Simulation summary

Q: What does DFT-r2SCAN give for tetragonal CaInN (P4/nmm, #129) (wavelength: 633, thickness: 10)?
A: The plasma energy (minimum over polarisation directions) is 1.30 eV, the intermediate principal plasma energy normalized to the largest is 1, the optical reflectivity at a wavelength of 633 nm is 43 %, the Q_LSP (−ε′/ε″) at 633 nm is 0.00, the lightness in CIE L*a*b* colour space is 67 and the a* is 0.00.

Q: What does r2SCAN+rVV10 give for triclinic Tl13Sb5O2 (P-1, #2) (wavelength: 633, thickness: 10)?
A: The plasma energy (minimum over polarisation directions) is 0.50 eV, the intermediate principal plasma energy normalized to the largest is 0.64, the optical reflectivity at a wavelength of 633 nm is 59 %, the Q_LSP (−ε′/ε″) at 633 nm is 0.00, the lightness in CIE L*a*b* colour space is 82 and the a* is 0.00.